C16H14Cl2CuN4S2 in P21/c, no. 14
functional: r2SCAN+rVV10
copper 3d occupation number per atom: 9.3
Cu 3d-band center vs. VBM (occupied states): -2.65 eV
carbon 2p occupation number per atom: 2.6
C 2p-band center vs. VBM (occupied states): -5.29 eV
nitrogen 2p occupation number per atom: 3.3
N 2p-band center vs. VBM (occupied states): -4.66 eV

C5H5AgN2O2 in P21/c, no. 14
functional: r2SCAN+rVV10
nitrogen 2p occupation number per atom: 3.4
N 2p-band center vs. VBM (occupied states): -5.56 eV
hydrogen 1s occupation number per atom: 0.7
H 1s-band center vs. VBM (occupied states): -6.76 eV

Ag2AuZn5 in I4/mmm, no. 139
functional: r²SCAN
silver 4d occupation number per atom: 9.9
occupied Ag 4d band center relative to the Fermi level: -5.50 eV
gold 5d occupation number per atom: 9.8
occupied Au 5d band center relative to the Fermi level: -5.52 eV
zinc 3d occupation number per atom: 10
occupied Zn 3d band center relative to the Fermi level: -7.97 eV

Ta2NbMn in P4/mmm
functional: r²SCAN
tantalum 5d occupation number per atom: 4.0
occupied Ta 5d band center relative to the Fermi level: -2.24 eV
niobium 4d occupation number per atom: 4.3
occupied Nb 4d band center relative to the Fermi level: -1.95 eV
manganese 3d occupation number per atom: 5.9
occupied Mn 3d band center relative to the Fermi level: -1.72 eV

Li3Nd2SmTe6 in C2/m, no. 12
functional: r2SCAN+rVV10
neodymium 5d occupation number per atom: 1.9
samarium 5d occupation number per atom: 1.9
tellurium 5s occupation number per atom: 1.7
Te 5s-band center vs. VBM (occupied states): -10.37 eV
tellurium 5p occupation number per atom: 4.8
Te 5p-band center vs. VBM (occupied states): -1.95 eV

KTlF4 in P31, no. 144
functional: r²SCAN
fluorine 2p occupation number per atom: 5.6
F 2p-band center vs. VBM (occupied states): -1.12 eV

FeCl4 in Cmmm
functional: r2SCAN+U+rVV10
iron 3d occupation number per atom: 5.8
occupied Fe 3d band center relative to the Fermi level: -5.95 eV
chlorine 3p occupation number per atom: 5.4
occupied Cl 3p band center relative to the Fermi level: -1.96 eV

LuTaO4 in I41/a, no. 88
functional: r²SCAN
oxygen 2p occupation number per atom: 4.9
O 2p-band center vs. VBM (occupied states): -2.33 eV

Ac3AlVS7 in P63, no. 173
functional: r²SCAN
sulfur 3p occupation number per atom: 4.7
S 3p-band center vs. VBM (occupied states): -3.07 eV

C11H15N5S in P-1, no. 2
functional: r2SCAN+rVV10
sulfur 3p occupation number per atom: 4.0
S 3p-band center vs. VBM (occupied states): -2.05 eV

Pd12Ga3Al in P4/mmm, no. 123
functional: r²SCAN
aluminum 3p occupation number per atom: 1.9
occupied Al 3p band center relative to the Fermi level: -3.91 eV

CaAl4O7 in C2/c, no. 15
functional: r²SCAN
aluminum 3p occupation number per atom: 0.7
Al 3p-band center vs. VBM (occupied states): -3.49 eV
oxygen 2p occupation number per atom: 5.3
O 2p-band center vs. VBM (occupied states): -2.48 eV

KCr(C2O4)2·2H2O in C2/m, no. 12
functional: r2SCAN+U
carbon 2p occupation number per atom: 1.9
C 2p-band center vs. VBM (occupied states): -6.50 eV
oxygen 2p occupation number per atom: 4.8
O 2p-band center vs. VBM (occupied states): -3.86 eV

LiNiOF2 in P21/c
functional: r2SCAN+U
nickel 3d occupation number per atom: 8.2
Ni 3d-band center vs. VBM (occupied states): -2.90 eV
oxygen 2p occupation number per atom: 4.6
O 2p-band center vs. VBM (occupied states): -3.40 eV
fluorine 2p occupation number per atom: 5.8
F 2p-band center vs. VBM (occupied states): -4.24 eV

PdAuBr4 in P-1, no. 2
functional: r2SCAN+rVV10
palladium 4d occupation number per atom: 8.9
Pd 4d-band center vs. VBM (occupied states): -2.64 eV
gold 5d occupation number per atom: 9.5
Au 5d-band center vs. VBM (occupied states): -3.83 eV
bromine 4p occupation number per atom: 5.3
Br 4p-band center vs. VBM (occupied states): -3.29 eV

Mg6PdAu2 in P-3m1, no. 164
functional: r²SCAN
palladium 4d occupation number per atom: 9.7
occupied Pd 4d band center relative to the Fermi level: -3.04 eV
gold 5d occupation number per atom: 9.8
occupied Au 5d band center relative to the Fermi level: -5.21 eV